{"formula": "Sc2Ti2GaGe", "sg": "P4mm", "case": "1 + 1 superlattice", "xc": "PET-OMat-S (machine-learned potential)", "Debye temperature from elastic constants [K]": 379.2}
{"formula": "PdPtB (palladium platinum boride)", "sg": "Pmn2_1", "case": "superlattice with 1/1 periodicity", "xc": "MACE-MPA-0 (machine-learned potential)", "remark": "doubtful: it relaxed to a cell whose proportions differ from the given one's by over 8%", "Debye temperature from elastic constants [K]": 247.1}